DFT results

* wurtzite AlN in No. 186, Y-on-Al substitution next to a vacancy on the N sublattice, charge 0, spin 1/2, about Cs symmetry, nucleus: Al with 4 N at 1.88 to 1.93 Å, 4.78 Å from the atom with the most spin: DD-PBE0 on HSE06 geometries ²⁷Al CQ 3.96 MHz, ∫(ρ↑ − ρ↓) dV over the atom's Voronoi cell 0.007 electrons
* corundum (Al2O3), Hf-on-Al substitution next to a vacancy on the O sublattice, charge -2, spin 1/2, about C1 symmetry, nucleus: Al with 5 O at 1.85 to 2.13 Å, 2.59 Å from the atom with the most spin: PBEsol on HSE06 geometries ²⁷Al CQ -15.2 MHz, ∫(ρ↑ − ρ↓) dV over the atom's Voronoi cell 0.064 electrons
* hexagonal La2O3 in P-3m1, Al on La's site next to N on O's site, charge +2, spin 1/2, on the O site with 4 La at a mean 2.39 Å, about C1 symmetry, nucleus: Al with 3 O at 1.78 Å and 1 N at 1.94 Å, part of the defect, 1.94 Å from the atom with the most spin: hybrid DFT (HSE06) ²⁷Al CQ -9.26 MHz, asymmetry parameter η 0.61, ∫(ρ↑ − ρ↓) dV over the atom's Voronoi cell 0.005 electrons, s-projected spin magnetization within the atom's PAW sphere -0.003 electrons, Np↑ − Np↓ in the atom's PAW sphere -0.002 electrons, atomic d spin population ρd (PAW sphere) 0.003 electrons
* ZrSiO4 in I41/amd, Al on Si's site next to F on O's site, charge -1, spin 1/2, about Cs symmetry, nucleus: Al with 3 O at 1.70 to 1.71 Å and 1 F at 1.74 Å, part of the defect, 3.86 Å from the atom with the most spin: PBEsol on HSE06 geometries (remark: the sign means little, as η is near 1) ²⁷Al CQ 14.5 MHz
* cubic Y2O3 in No. 206, Al-on-Y substitution next to a Si-on-Y substitution, charge 0, spin 1/2, on the Y site with 6 O at a mean 2.28 Å and the Y site with 6 O at a mean 2.28 Å, about C1 symmetry, nucleus: Al with 5 O at 1.84 to 2.08 Å, part of the defect, 5.55 Å from the atom with the most spin: r2SCAN on HSE06 geometries (remark: this charge is never the stable one; the sign means little, as η is near 1) ²⁷Al CQ -8.50 MHz